Computed values

Compound & Symmetry & Theory & Result \\
\hline
W$_2$O$_3$ (tungsten sesquioxide) & R$\bar{3}$c & r2SCAN+U & computed minimum vertical gap between the valence and conduction bands 2.09 eV \\
Be$_3$MoN$_4$ & P$\bar{4}$3m & HSE06 & computed minimum vertical gap between the valence and conduction bands 3.88 eV; theoretical density 4.24 g/cm^3; energy above the convex hull of competing phases 126 meV/atom \\
CuBe$_3$AlO$_5$ & R3m & r2SCAN+U & computed minimum vertical gap between the valence and conduction bands 3.32 eV \\
Rb$_4$Hf$_2$(O$_2$)F$_{10}$ & Pnnm & HSE06 & computed minimum vertical gap between the valence and conduction bands 6.26 eV \\